amorphous InGaZnO4 of low density (5.24 g/cm³), Ga atom (bonded to 4 O at 1.82 to 1.87 Å) (the lower in coupling of 2 such), defect-free, quenched sample 6; HSE06 on r2SCAN geometries (remark: such values missed their lab check; a learned potential made the glass); ⁷¹Ga QCC (C_Q): 13.1 MHz
amorphous In-Ga-Zn oxide (In:Ga:Zn = 4:2:3), Ga atom (bonded to 4 O; to 5 O without the defect; 3.07 Å from the defect) at interstitial H (charge -1; as H on metal; nearest metals In at 1.7 Å, In at 2.1 Å, Zn at 2.9 Å, Ga at 3.0 Å and In at 3.1 Å); HSE06 on r2SCAN geometries (remark: such values missed their lab check; a learned potential made the glass; usually not the lowest form at this charge); ⁷¹Ga QCC (C_Q): -19.9 MHz
a-InGaZnO (In:Ga:Zn = 4:1:1), Ga atom (bonded to 4 O; 3.75 Å from the defect) at an O vacancy (charge +2; the missing O was bonded to 4 In; nearest metals In at 2.3 Å, In at 2.3 Å, In at 2.5 Å, In at 2.6 Å and Ga at 3.7 Å); r2SCAN (remark: such values missed their lab check; a learned potential made the glass); ⁷¹Ga QCC (C_Q): 16.1 MHz; ηQ: 0.24
a-InGaZnO (In:Ga:Zn = 1:3:2), Ga atom (bonded to 5 O; 3.09 Å from the defect) at an O vacancy (charge 0; the missing O was bonded to 1 In, 1 Ga and 1 Zn; nearest metals Ga at 1.4 Å, Zn at 1.6 Å, In at 2.4 Å, Ga at 3.1 Å and In at 3.4 Å); LAK on r2SCAN geometries (remark: such values missed their lab check; a learned potential made the glass); ⁷¹Ga QCC (C_Q): -12.5 MHz
amorphous Ga2O3, Ga atom (bonded to 5 O at 1.83 to 2.15 Å) (the higher in coupling of 2 such), defect-free, quenched sample 2; r2SCAN (remark: such values missed their lab check; a learned potential made the glass; the sign means little, as η is near 1); ⁷¹Ga QCC (C_Q): 12.3 MHz; ηQ: 0.92
a-InGaZnO (In:Ga:Zn = 2:2:1), Ga atom (bonded to 4 O; 3.68 Å from the defect) at interstitial H (charge -1; as H on metal; nearest metals In at 1.9 Å, In at 2.0 Å, In at 2.8 Å, In at 3.1 Å and In at 3.4 Å); LAK on r2SCAN geometries (remark: such values missed their lab check; a learned potential made the glass; usually not the lowest form at this charge); ⁷¹Ga QCC (C_Q): 15.6 MHz
amorphous In-Ga-O with In:Ga = 1:1, Ga atom (bonded to 4 O; 3.66 Å from the defect) at an O vacancy holding two H (charge 0; as two H on metals; the missing O was bonded to 1 In and 2 Ga; nearest metals Ga at 1.9 Å, Ga at 2.0 Å, In at 2.2 Å, In at 3.2 Å and Ga at 3.2 Å); HSE06 on r2SCAN geometries (remark: such values missed their lab check; a learned potential made the glass); ⁷¹Ga QCC (C_Q): -9.5 MHz
a-InGaZnO (In:Ga:Zn = 2:1:1), Ga atom (bonded to 4 O; 3.77 Å from the defect) at an O vacancy holding one H (charge -1; as H on metal; the missing O was bonded to 2 In and 1 Ga; nearest metals In at 1.9 Å, Ga at 2.1 Å, In at 2.3 Å, Zn at 2.7 Å and Zn at 3.2 Å); LAK on r2SCAN geometries (remark: such values missed their lab check; a learned potential made the glass; it may ionize in a larger cell; metals trap two of the electrons, and in HSE06 such forms are almost never as stable as charge +1); ⁷¹Ga QCC (C_Q): -5.2 MHz
amorphous Ga-Zn-O with Ga:Zn = 2:1, Ga atom (bonded to 4 O; 3.33 Å from the defect) at an O vacancy (charge 0; the missing O was bonded to 3 Ga; nearest metals Ga at 1.4 Å, Ga at 1.6 Å, Ga at 2.3 Å, Zn at 3.2 Å and Ga at 3.3 Å); r2SCAN (remark: such values missed their lab check; a learned potential made the glass); ⁷¹Ga QCC (C_Q): -14.7 MHz; ηQ: 0.41